With PET-OMat-S (machine-learned potential), we obtain for a (11-20) slab of Fe-Ga compound Fe3Ga2 (R-3m) (4.0 Å thick film) a surface energy of 1.48 J/m².